orthorhombic NaSi2O4(OH)·H2O [Fdd2, No. 43] by r2SCAN meta-GGA -> powder SHG coefficient 0.08 pm/V, maximum second-order NLO coefficient d for co-polarized fundamental and SH waves 0.19 pm/V, Miller's delta 0.040 pm/V
melilite-type Ba2Ge2OS6Zn by r2SCAN meta-GGA -> powder SHG coefficient 1.16 pm/V, maximum second-order NLO coefficient d for co-polarized fundamental and SH waves 1.59 pm/V, Miller's delta 0.029 pm/V
CaCO3 [P321] by r2SCAN meta-GGA -> powder SHG coefficient 0.65 pm/V, maximum second-order NLO coefficient d for co-polarized fundamental and SH waves 0.94 pm/V, Miller's delta 0.154 pm/V
alpha-beryllium sulfate by r2SCAN meta-GGA -> powder SHG coefficient 0.57 pm/V, maximum second-order NLO coefficient d for co-polarized fundamental and SH waves 0.78 pm/V, Miller's delta 0.236 pm/V
tetragonal Ag2AsKO4 [I-42m, No. 121] by r2SCAN meta-GGA -> powder SHG coefficient 5.62 pm/V, maximum second-order NLO coefficient d for co-polarized fundamental and SH waves 7.68 pm/V, Miller's delta 0.268 pm/V
orthorhombic AsBePSi [I2_12_12_1, No. 24] by r2SCAN meta-GGA -> powder SHG coefficient 20.2 pm/V, maximum second-order NLO coefficient d for co-polarized fundamental and SH waves 27.6 pm/V, Miller's delta 0.037 pm/V
orthorhombic Al4GaP5 [Imm2, No. 44] by r2SCAN meta-GGA -> powder SHG coefficient 17.3 pm/V, maximum second-order NLO coefficient d for co-polarized fundamental and SH waves 24.2 pm/V, Miller's delta 0.057 pm/V
orthorhombic TiOF2 (titanium oxyfluoride) [C222_1, No. 20] by r2SCAN meta-GGA -> powder SHG coefficient 0.26 pm/V, maximum second-order NLO coefficient d for co-polarized fundamental and SH waves 0.35 pm/V, Miller's delta 0.013 pm/V